{"formula": "amorphous In-Ga-Zn-O (In:Ga:Zn = 5:1:3)", "case": "Ga atom (bonded to 4 O; 3.49 Å from the defect) at an O vacancy (charge +2; the missing O was bonded to 1 Ga and 2 Zn; nearest metals Zn at 2.4 Å, Zn at 2.5 Å, Ga at 2.7 Å, In at 2.9 Å and Ga at 3.4 Å)", "xc": "LAK on r2SCAN geometries", "remark": "such values missed their lab check; a learned potential made the glass", "nuclear quadrupole coupling constant C_Q of ⁷¹Ga [MHz]": 25.0}
{"formula": "germanium-I", "case": "vacancy-fluorine pair (V_Ge–Fᵢ), net spin 2 μB at charge -1 and 1 μB at charge -2", "xc": "HSE06", "remark": "the spin is unsure", "transition level ε(-2/-1) measured from the VBM [eV]": 0.55, "transition level ε(-2/-1) measured down from the CBM [eV]": 0.24}
{"formula": "inward diffusion of N at the ferromagnetic Co(0001) surface", "case": "2.1 N atoms/nm², from its most stable site up to 2.15 Å deep to that 2.15 to 4.3 Å deep", "xc": "RPBE on rescaled rev-vdW-DF2 geometries", "energy barrier for the entire pathway, neglecting zero-point vibrational energy [eV]": 1.35}
{"formula": "the gas-phase dissociative electron attachment e⁻ + WFCl → WCl + F⁻", "xc": "B2GP-PLYP-D3(BJ)//ωB97X-D3(BJ)", "remark": "not checked against measurements; includes a large, rough spin-orbit shift; a ground state's spin is unsure", "thermodynamic energy threshold E_thr at 0 K [eV]": 2.80}
{"formula": "amorphous GaZnO_x (Ga/Zn = 5/1)", "case": "Ga atom (neighbours O at 1.82, 1.83, 1.86 and 1.89 Å; nearest metal Ga at 2.90 Å; 4.24 Å from the defect) at an O vacancy holding one H (charge 0; as H on metal; the missing O was bonded to 2 Ga and 1 Zn; nearest metals Ga at 1.7 Å, Ga at 1.8 Å, Zn at 2.4 Å, Ga at 2.9 Å and Ga at 3.1 Å)", "xc": "r2SCAN", "remark": "a learned potential made the glass; this form is never the stable one in HSE06", "integrated s spin density within the atom's PAW sphere [electrons]": 0.001, "p-electron spin moment of the atom within its PAW sphere [electrons]": 0.002, "l = 2 spin population in the atom's PAW augmentation sphere [electrons]": 0.001}
{"formula": "electron-attachment-induced cleavage of vapor-phase SiHFBrI into neutral SiHFI and the atomic bromine anion", "xc": "r2SCAN-D4//ωB97X-D3(BJ)", "remark": "not checked against measurements", "thermodynamic energy threshold E_thr at 0 K [eV]": 0.59}
{"formula": "initially bare rutile TiO2(110), after replacing 5.2 O per nm² by 2 Br each", "case": "1.15 nm² cell", "xc": "r2SCAN+rVV10", "remark": "a rebuilt layer, which a real surface needn't reach; sensitive to the slab's thickness", "number of broken back bonds per cell": 8}
{"formula": "surface reaction H₂* + F* → HF* + H* on the Si-terminated tetragonal WSi₂(112) surface", "xc": "rev-vdW-DF2", "remark": "not checked against measurements", "ΔE of reaction with adsorbates at infinite separation [eV]": 1.00}
{"formula": "C16 copper dialuminide", "case": "zinc incorporated on the copper sublattice", "xc": "PBEsol", "remark": "not checked against measurements", "formation energy change ΔE_form for a -1.5% hydrostatic change in cell volume [meV]": 43, "formation energy change ΔE_form for a +1.5% hydrostatic change in cell volume [meV]": -42, "E_f(ε) − E_f(0) for biaxial strain ε = -2% in the (001) plane [meV]": 87, "E_f(ε) − E_f(0) for biaxial strain ε = +2% in the (001) plane [meV]": -63, "formation energy relative to the unstrained crystal at -1% strain under [100] uniaxial stress [meV]": 12, "formation energy relative to the unstrained crystal at +1% strain under [100] uniaxial stress [meV]": -9}
{"formula": "EtOH adsorbed on hydroxylated bixbyite Y2O3(111), with 3.1 bridging OH per nm²", "case": "coverage 0.52 per nm², intact", "xc": "rev-vdW-DF2//r2SCAN+rVV10", "remark": "not checked against measurements; at best metastable, as a reacted form is lower in r2SCAN+rVV10; a bond of the surface opens", "E_slab+ads − E_slab − E_ads,free [eV]": -1.11}
{"formula": "adsorbate-free W (110) facet", "case": "surface W atom (bonded to 10 W, and to C of the adsorbate; 0.1 Å above the adsorbate-free surface's top heavy atom; one of 2 alike) beside the adsorbed product of the step CoCp(CO)2 → Co(C5H5)(CO)* + CO*, coverage 0.88 per nm²", "xc": "PBEsol ΔSCF on r2SCAN+rVV10 geometries", "remark": "its lab check passed, but had no case like this; the product may have lower forms", "W 4f7/2 BE (vs. EF, one-point calibration to experiment) [eV]": 31.19, "XPS chemical shift of W 4f7/2 from the substrate component [eV]": -0.20}
{"formula": "amorphous In-Ga-Zn oxide (In:Ga:Zn = 2:2:1)", "case": "In atom (bonded to 5 O; to 4 O without the defect; 3.98 Å from the defect) at interstitial H (charge -1; as H on metal; nearest metals In at 1.8 Å, In at 2.1 Å, Ga at 3.3 Å, Zn at 3.4 Å and In at 3.6 Å)", "xc": "LAK on r2SCAN geometries", "remark": "such values missed their lab check, which had only other elements; a learned potential made the glass; usually not the lowest form at this charge; the sign means little, as η is near 1", "¹¹⁵In NMR quadrupolar coupling parameter C_Q [MHz]": -336}
{"formula": "gaseous iPrNH2⁺", "case": "doublet, cation of: isopropylamine", "xc": "ωB97X-D3(BJ)", "Hirshfeld charge on each CH₃ group [e]": 0.15, "Hirshfeld charge of the CH group [e]": 0.18, "Hirshfeld charge of the NH₂ group [e]": 0.53, "lowest Hirshfeld spin population among the CH₃ groups": 0.03, "highest spin population of a single CH₃ unit from Hirshfeld analysis": 0.04, "Hirshfeld spin population on the CH group": 0.20}
{"formula": "bilayer of α-In2Se3 (fourfold side up) on α-In2Se3 (fourfold side down) in AbBcA AcBbA stacking", "case": "at +2% biaxial strain, sites lettered from the bottom, anions in capitals", "xc": "LDA", "remark": "not checked against measurements", "E − E(AbBcA BaCcB) [meV per unit cell]": 117.34, "distance from the top atomic plane of the lower layer to the bottom atomic plane of the upper layer [angstrom]": 3.732}
{"formula": "monoclinic HfO2", "sg": "P21/c", "case": "Ni on Hf's site, charge -2, spin 1, about C1 symmetry, nucleus: O with 3 Hf at 2.08 to 2.20 Å and 1 Ni at 2.30 Å, 2.3 Å from the atom with the most spin", "xc": "r2SCAN on HSE06 geometries", "remark": "in a test radical the isotropic part was over 25% off the all-electron value", "a_iso(¹⁷O) [MHz]": -11.3, "¹⁷O dipolar hyperfine coupling T (A∥ = a_iso + 2T) [MHz]": -3.16}
{"formula": "asymmetric 90° grain boundary (1 -1 0)/(0 0 -1) in D023 Al3Zr", "xc": "LAK + Landauer transport", "remark": "the same calculation in r2SCAN missed its lab check on pure metals' clean boundaries; a form of nearly equal energy has another resistance", "specific resistance [fΩ m²]": 3.67, "mean electron reflectivity seen from the (1 1̄ 0) grain [%]": 64.1, "mean electron reflectivity seen from the (0 0 1̄) grain [%]": 48.0, "area-normalised Landauer conductance, G/A [×10¹⁵ S/m²]": 0.1527}